{"compound": "Zr3In intermetallic", "space_group": "P63/mmc", "method": "DFT-PBEsol", "elastic constant C33 [GPa]": 194.8, "elastic constant C44 [GPa]": 39.03, "VRH Poisson's ratio": 0.319, "isotropic aggregate VP [km/s]": 4.665, "shear sound speed (polycrystalline) [km/s]": 2.403, "elastic Debye temperature θD [K]": 287.6}